First-principles data

PBEsol gives the Al impurity on the (111) surface of Cu (No. 225) (unreconstructed stepped (332) surface, 11.7 Å wide terraces, close-packed B steps with triangular microfacets, decorated with one Al adatom every 7.6 Å along the edge) (remark: converged only to about 0.04 eV) a change in work function (Φ − Φ_clean) of 0.00 eV.

PBEsol predicts that adsorbed atomic O on the (111) surface of Rh (Fm-3m) (unreconstructed, with the B step (close-packed, with a triangular microfacet), on the vicinal (332) surface with terraces 12.3 Å wide, one O per 8.0 Å of step, with O at the step, bonded to 2 Rh of the step's edge) (remark: converged only to about 0.04 eV) has a change in work function (Φ − Φ_clean) of 0.36 eV.

PBEsol predicts that adsorbed H* on the (111) facet of Pt (No. 225) (step adsorption of H on unreconstructed Pt(557), A steps ({100} microfacets), 13.6 Å wide terraces, 1 H per 8.3 Å of step, binding to 2 Pt in the edge row) (remark: converged only to about 0.04 eV) has a change in work function (Φ − Φ_clean) of 0.03 eV.

PBEsol gives the Cu impurity on the (110) surface of W (No. 229) (substitutional Cu on a step-edge W site of unreconstructed vicinal (5 4 -1), 11.6 Å wide terraces, one Cu every 8.2 Å along the [1-11] step direction) (remark: converged only to about 0.04 eV) a change in work function (Φ − Φ_clean) of -0.05 eV.

PBEsol gives the In impurity on the (111) surface of Pd (No. 225) (vicinal (332) face without reconstruction, 12.7 Å terraces separated by close-packed B ledges (triangular microfacets), one In solute per 8.2 Å of ledge, replacing an outermost-layer Pd atom at the centre of the terrace) (remark: converged only to about 0.04 eV) a change in work function (Φ − Φ_clean) of -0.03 eV.

PBEsol gives the solute Mo on the (0001) surface of Ru (P63/mmc) (unreconstructed, with the B step (close-packed, with a triangular microfacet), on the vicinal (01-19) surface with terraces 10.5 Å wide on average, between A and B steps in turn, one Mo per 8.1 Å of step, with Mo in place of a step-edge Ru atom) (remark: converged only to about 0.04 eV) a change in work function (Φ − Φ_clean) of -0.04 eV.

PBEsol gives the solute Co on the (110) surface of Mo (Im-3m) (unreconstructed, with the step along [1-11], on the vicinal (5 4 -1) surface with terraces 11.5 Å wide, one Co per 8.1 Å of step, with Co as an adatom on the terrace) (remark: converged only to about 0.04 eV) a change in work function (Φ − Φ_clean) of -0.15 eV.

PBEsol predicts that adsorbed S* on the (111) facet of Ni (No. 225) (surface: vicinal (332) (unreconstructed), step: B (close-packed, triangular microfacet), terrace width: 11.3 Å, coverage: 1 S/7.3 Å of step, site: mid-terrace hcp hollow, coordination: 3 Ni_terrace) (remark: converged only to about 0.04 eV) has a change in work function (Φ − Φ_clean) of 0.02 eV.

PBEsol gives adsorbed atomic Cl on the (111) surface of Ag (Fm-3m) (unreconstructed, with the A step (close-packed, with a square microfacet), on the vicinal (557) surface with terraces 14.1 Å wide, one Cl per 8.6 Å of step, with Cl in the terrace's middle, bonded to 2 Ag of the terrace) (remark: converged only to about 0.04 eV) a change in work function (Φ − Φ_clean) of 0.21 eV.